monoclinic zirconium dioxide, chlorine at the oxygen position adjacent to nitrogen at the oxygen position, charge +1, spin 1/2, on the O site with 3 Zr at a mean 2.09 Å and the O site with 3 Zr at a mean 2.09 Å, about C1 symmetry, nucleus: Zr with 5 O at 2.04 to 2.24 Å, 1 N at 2.16 Å and 1 Cl at 2.63 Å, 2.16 Å from the atom with the most spin | r2SCAN on HSE06 geometries (remark: this charge is never the stable one; the isotropic part is numerically unsure by about 3 MHz; the isotropic part lacks core polarization; in a test radical the isotropic part was over 25% off the all-electron value) | isotropic ⁹¹Zr hyperfine coupling a: 15.1 MHz
HfZrO4 (HZO) (space group Pc), fluorine at the oxygen position adjacent to lanthanum at the hafnium position, polar orthorhombic phase, Hf and Zr in alternate (001) planes, charge -1, spin 1/2, on the O site with 1 Hf and 2 Zr at a mean 2.11 Å, about C1 symmetry, nucleus: Zr with 6 O at 2.10 to 2.40 Å and 1 F at 2.16 Å, with the most spin | HSE06 (remark: hardly checked against measurements for such a metal; much of the isotropic part may be the PAW potential's error; the isotropic part is numerically unsure by about 3 MHz; the orbital term is left out, and may be large; the isotropic part lacks core polarization) | isotropic ⁹¹Zr hyperfine coupling a: 70.1 MHz